Simulation summary

bilayer of GaSe-type Ga2SSe (S-Ga-Ga-Se from the bottom) on GaSe-type Ga2SSe (Se-Ga-Ga-S from the bottom) midway between AbbA BccB and AbbA CaaC stacking, stacking notation starts at the bottom, capitals mark anions / optB86b-vdW (remark: not checked against measurements; sensitive to the choice of valence shells) / energy relative to AbbA BccB stacking: 15.72 meV per unit cell / interlayer spacing between the facing atomic planes: 3.210 Å
a parallel bilayer of GaSe-type AlS on GaS with its upper layer shifted 7/12 of the cell's long diagonal from AbbA AbbA stacking, sites lettered from the bottom, anions in capitals, strained to a common lattice, AbbA BccB is at 1/3 / r²SCAN+rVV10 (remark: not checked against measurements) / energy relative to AbbA BccB stacking: 6.84 meV per unit cell / interlayer spacing between the facing atomic planes: 3.287 Å / electrostatic potential step (vacuum above minus below): 24.1 mV
double-layer GaSe with no interlayer rotation at the halfway point of the slip between AbbA BccB and AbbA CaaC stacking orders, -2% equibiaxial strain, bottom-up stacking notation, uppercase anions / LDA (remark: not checked against measurements) / energy relative to AbbA BccB stacking: 12.55 meV per unit cell / interlayer spacing between the facing atomic planes: 3.274 Å
bilayer of GaSe-type Ga2SeTe (Se-Ga-Ga-Te from the bottom) with its upper layer shifted 5/6 of the cell's long diagonal from AbbA AbbA stacking, sites lettered from the bottom, anions in capitals, AbbA BccB is at 1/3 / r²SCAN+rVV10 (remark: not checked against measurements) / energy relative to AbbA BccB stacking: 49.26 meV per unit cell / interlayer spacing between the facing atomic planes: 3.827 Å / electrostatic potential step (vacuum above minus below): 706.9 mV
parallel bilayer of GaSe-type GaTe in AbbA AbbA stacking, stacking notation starts at the bottom, capitals mark anions / HSE06-D3(BJ) on r²SCAN+rVV10 geometries (remark: not checked against measurements; sensitive to the layer spacing, which this method didn't relax) / energy relative to AbbA BccB stacking: 146.70 meV per unit cell
parallel bilayer of GaSe-type AlS midway between AbbA BccB and AbbA CaaC stacking, stacking notation starts at the bottom, capitals mark anions / LDA (remark: not checked against measurements) / energy relative to AbbA BccB stacking: 11.10 meV per unit cell / interlayer spacing between the facing atomic planes: 3.200 Å
bilayer of GaSe-type GaInTe2 (Te-Ga-In-Te from the bottom) in AbbA CaaC stacking, stacking notation starts at the bottom, capitals mark anions / optB86b-vdW (remark: not checked against measurements; sensitive to the choice of valence shells) / energy relative to AbbA BccB stacking: 5.53 meV per unit cell / interlayer spacing between the facing atomic planes: 3.330 Å